DFT results

With G₀W₀@r2SCAN, we obtain for Sc2Si3 [Fdd2] a hot-electron lifetime at 2 eV (G0W0) of 8.5 fs, a G0W0 electron inelastic mean free path at 2 eV of 2.5 nm, a G0W0 electron inelastic mean free path at 5 eV of 0.35 nm, a quasihole lifetime at 2 eV from one-shot GW of 7.7 fs and a hole IMFP at 2 eV (G0W0) of 2.6 nm.
With ensemble Monte Carlo (on r2SCAN's valleys corrected by HSE06), we obtain for Ag2CdGeSe3S [Cm] (remark: with imaginary phonons left out) an average electron transit velocity for the first 50 nm traveled in a 100 kV/cm field of 3.65 10⁷ cm/s and an electron drift velocity v_d at E = 100 kV/cm of 0.70 10⁷ cm/s.
With Boltzmann equation in r2SCAN, we obtain for SrAs2P [C2/m] a relative coherence contribution to the lattice thermal conductivity at 300 K (BTE, r2SCAN) of 3.25 % and a r2SCAN BTE mode-averaged phonon linewidth normalized by frequency at 300 K of 1.66 %.
Calculations on Sr3Ga3Al [Imm2] with r2SCAN+rVV10 yield a ΔE_f of -0.47 eV atom⁻¹.
Calculations on Rh4Sn3As [R3] with r2SCAN yield a ΔE_f of -0.39 eV atom⁻¹.
With r2SCAN, with independent particles, we obtain for UIr2Si2 [I4/mmm] a k_film(193 nm) of 1.98, a thin-film refractive index (n) at λ = 193 nm of 2.38 and a layer thickness d (OD = 3, λ = 193 nm) of 52 nm.
With r2SCAN, we obtain for Ti6RhGa5 [Immm] an average volume per atom of 15.4 Å³ per atom.
Calculations on K2Mg2Si2O7 [P-31m] with r2SCAN yield a ΔE_f of -2.83 eV atom⁻¹.
Calculations on KNb4O6 [P4/mmm] with G₀W₀@r2SCAN yield a quasiparticle band narrowing at the Fermi energy (G₀W₀ on top of r²SCAN) of -1 %, a r2SCAN+G0W0 occupied QP bandwidth of 8.85 eV and a G0W0 quasiparticle weight at the Fermi level (r2SCAN starting point) of 0.667.
With r2SCAN, we obtain for the (101) surface of SrPd2Sb2 [P4/nmm] a surface energy γ of 0.74 J/m2.
Calculations on Cd2ZnSe2S [Imm2] with HSE06 yield a computed minimum vertical gap between the valence and conduction bands of 1.79 eV.
With r2SCAN, we obtain for Ag2MgGeS4 [I-42m] an incompressibility of 61 GPa.